r2SCAN+rVV10 predicts that the reaction O-Sn(NMe2)(OH)2* + H2O → O-Sn(OH)3* + HNMe2 (co-reactant's ligand exchange; following O-H* + Sn(NMe2)4 → O-Sn(NMe2)3* + HNMe2 and then O-Sn(NMe2)3* + H2O → O-Sn(NMe2)2(OH)* + HNMe2 and then O-Sn(NMe2)2(OH)* + H2O → O-Sn(NMe2)(OH)2* + HNMe2; the grafted Sn is bonded to one O of the surface) on (101)-oriented alpha-cristobalite SiO2 with a silanol number of 4.9 OH/nm2 (all single silanols) (1.63 nm² supercell) (remark: charges from the smooth valence density) has a transition-state Bader charge of the reacting tin atom of 2.42 e, a transition-state Bader charge of the reacting nitrogen atom of -1.24 e, a transition-state Bader charge of the reacting oxygen atom of -1.28 e and a transition-state Bader charge of the reacting hydrogen atom of 0.58 e.